Computed values

At the r2SCAN meta-GGA level, nitrogen on the silicon sublattice at the Si-core 90° Shockley partial dislocation in CSi in #216 (Burgers vector 1/6⟨112⟩, line along ⟨110⟩, glide plane (111), core structure: glide set, with the double-period reconstruction, one defect per 12.3 Å of line) shows a nearest-neighbor distance of N in bulk, q = +1 of 1.68 Å and a Löwdin charge of N in the bulk, charge state +1 of 0.04 e.